Simulation summary

CCSD(T)//ωB97X-D3(BJ) predicts that gaseous Ge(vinyl)3 (name: trivinylgermanium) (remark: not checked against measurements) has an IE_v of 6.92 eV, an IP_ad of 6.16 eV, an EA (vertical) of 0.99 eV, an adiabatic electron affinity (EA_a) of 1.66 eV and a vertical detachment energy (VDE) of the anion of 2.25 eV.
CCSD(T)//ωB97X-D3(BJ) gives gaseous AsH(OiPr)2 (name: diisopropoxyarsine) (remark: not checked against measurements) an IE_v of 9.59 eV, an IP_ad of 8.62 eV, an adiabatic electron affinity (EA_a) of 0.04 eV and a vertical detachment energy (VDE) of the anion of 2.07 eV.
PBE0-D3(BJ)//ωB97X-D3(BJ) predicts that gaseous Te(NEtMe)2 (name: bis(ethylmethylamido)tellurium) (remark: not checked against measurements) has an IE_v of 7.55 eV, an adiabatic electron affinity (EA_a) of 0.54 eV and a vertical detachment energy (VDE) of the anion of 1.72 eV.
PBE0-D3(BJ)//ωB97X-D3(BJ) predicts that gaseous Te(NEt2)(OH) (name: (diethylamido)(hydroxo)tellurium) (remark: not checked against measurements) has an IE_v of 7.91 eV, an adiabatic electron affinity (EA_a) of 0.71 eV and a vertical detachment energy (VDE) of the anion of 2.08 eV.
B2GP-PLYP-D3(BJ)//ωB97X-D3(BJ) predicts that gaseous SbCl3(PMe3) (name: trichloro(trimethylphosphine)antimony) (remark: not checked against measurements) has an IE_v of 8.77 eV, an IE_ad (cation made up of loosely associated fragments) of 7.78 eV, an adiabatic electron affinity (EA_a) of 1.41 eV and a vertical detachment energy (VDE) of the anion of 2.49 eV.
CCSD(T)//ωB97X-D3(BJ) predicts that gaseous Si(SiMe3)F3 (name: trifluoro(trimethylsilyl)silane) has an IE_v of 10.65 eV and an IP_ad of 9.52 eV.
r2SCAN-D4//ωB97X-D3(BJ) gives gaseous Ti(OtBu) (name: (tert-butoxo)titanium) (remark: not checked against measurements; a ground state's spin is unsure; this method's vertical and adiabatic electronic energies are in an impossible order, so at least one is poor) an IE_v of 5.63 eV, an adiabatic ionization energy (rearranged cation) of 5.81 eV and an adiabatic electron affinity (EA_a) of 0.85 eV.
r2SCAN-D4//ωB97X-D3(BJ) gives gaseous BMe2(CH2SiMe3) (name: dimethyl(trimethylsilylmethyl)borane) (remark: this method's mean absolute error is over its lab check's limit) an IE_v of 9.31 eV.
B2GP-PLYP-D3(BJ)//ωB97X-D3(BJ) predicts that gaseous SbH2(NHtBu) (name: (tert-butylamido)dihydridoantimony) (remark: not checked against measurements) has an IE_v of 8.51 eV.
r2SCAN-D4//ωB97X-D3(BJ) predicts that gaseous V(vinyl)4 (name: tetravinylvanadium) (remark: not checked against measurements) has an IE_v of 6.90 eV, an adiabatic ionization energy (rearranged cation) of 4.72 eV, an EA (vertical) of 1.58 eV, an adiabatic electron affinity (EA_a) of 1.92 eV and a vertical detachment energy (VDE) of the anion of 2.17 eV.
CCSD(T)//ωB97X-D3(BJ) predicts that gaseous LaCl2(NEt2) (name: dichloro(diethylamido)lanthanum) (remark: not checked against measurements) has an IE_v of 8.35 eV, an IP_ad of 7.53 eV, an EA (vertical) of 0.90 eV, an adiabatic electron affinity (EA_a) of 1.02 eV and a vertical detachment energy (VDE) of the anion of 1.12 eV.
PBE0-D3(BJ)//ωB97X-D3(BJ) predicts that gaseous La(OAc)3 (name: tris(acetato)lanthanum) (remark: not checked against measurements) has an IE_v of 9.71 eV and an adiabatic ionization energy (rearranged cation) of 9.22 eV.